Calculated properties

Formula, Symmetry, Method, Result
hexagonal SrMg₂In₃, "P6₃/mmc, No. 194", r2SCAN, interband ε2 (3 eV) 6.7; interband ε2 (5 eV) 2.5
monoclinic La₄Rh₂Pd₅, "P2/m, No. 10", r2SCAN, interband ε2 (0.5 eV) 49; interband ε2 (0.75 eV) 31; interband ε2 (1 eV) 20; interband ε2 (1.25 eV) 19; interband ε2 (1.5 eV) 20; interband ε2 (2 eV) 19
monoclinic Y₄SiSbSe₂, "P2/m, No. 10", r²SCAN+rVV10, interband ε2 (0.5 eV) 1.3; interband ε2 (0.75 eV) 0.34; interband ε2 (1 eV) 1.4; interband ε2 (1.25 eV) 4.9; interband ε2 (1.5 eV) 7.5; interband ε2 (2 eV) 9.5
cubic Ti₃CoAl₂C, "Fd-3m, No. 227", r2SCAN, interband ε2 (0.5 eV) 74; interband ε2 (0.75 eV) 44; interband ε2 (1 eV) 31; interband ε2 (1.25 eV) 26; interband ε2 (1.5 eV) 25; interband ε2 (2 eV) 18
tetragonal LaAuIn₆, "P4/mmm, No. 123", r2SCAN, interband ε2 (0.5 eV) 106; interband ε2 (0.75 eV) 46; interband ε2 (1 eV) 36; interband ε2 (1.25 eV) 34; interband ε2 (1.5 eV) 33; interband ε2 (2 eV) 29
hexagonal Sc₆Ga₂Al, "P-62m, No. 189", r2SCAN, interband ε2 (0.5 eV) 39; interband ε2 (0.75 eV) 21; interband ε2 (1 eV) 19; interband ε2 (1.25 eV) 29; interband ε2 (1.5 eV) 24; interband ε2 (2 eV) 16
rhombohedral Ca₄Ag₂AuZn, "R-3m, No. 166", r2SCAN, interband ε2 (0.5 eV) 44; interband ε2 (0.75 eV) 11; interband ε2 (1 eV) 4.6; interband ε2 (1.25 eV) 2.5; interband ε2 (1.5 eV) 2.4; interband ε2 (2 eV) 5.6
tetragonal Sc₂AuAl₂, "P4/mbm, No. 127", r2SCAN, interband ε2 (0.5 eV) 54; interband ε2 (0.75 eV) 39; interband ε2 (1 eV) 21; interband ε2 (1.25 eV) 18; interband ε2 (1.5 eV) 18; interband ε2 (2 eV) 19
tetragonal Hf₄Ni₃As₈, "P-4m2, No. 115", r2SCAN, interband ε2 (3 eV) 15; interband ε2 (5 eV) 10
cubic TaRh₂Zn, "Fm-3m, No. 225", r2SCAN, interband ε2 (3 eV) 22; interband ε2 (5 eV) 14
BiTiS2, P2/c, r2SCAN, interband ε2 (0.5 eV) 28; interband ε2 (0.75 eV) 38; interband ε2 (1 eV) 20; interband ε2 (1.25 eV) 10; interband ε2 (1.5 eV) 9.4; interband ε2 (2 eV) 9.4
tetragonal GdRh₂Si₂, "I4/mmm, No. 139", r2SCAN, interband ε2 (3 eV) 11; interband ε2 (5 eV) 7.1